First-principles data

| crystal | method | remark | substitutional Nb energy relative to the most stable Nb site there [eV] | relative energy of the substitutional Nb–vacancy pair on Ir sites, referenced to the most stable Nb state there [eV] | energy of interstitial or interstitialcy Nb above the most favourable Nb configuration there [eV] |
|---|---|---|---|---|---|
| diffusion of Nb along the fcc Ir Σ5 (210)[001] symmetric tilt GB | DFT-PBEsol | the same calculation in r2SCAN missed its lab check | 0.00 | 1.19 | 1.74 |